First-principles data

1. dinickel silicide in Pnma, Br bound to the Ni vacancy, energetically preferred site on the Ni sublattice: PBEsol on rescaled r2SCAN geometries (remark: not checked against measurements; the whole cell distorts with the interstitial, so it may depend much on the cell's size; the small cell strains the interstitial, raising its energy; includes the vacancy's move to another kind of site) log10 of the vacancies per host atom needed to trap half of the Br (100 °C) -41.8, log10 of the vacancies per host atom needed to trap half of the Br (400 °C) -23.1, log10 of the vacancies per host atom needed to trap half of the Br (800 °C) -14.4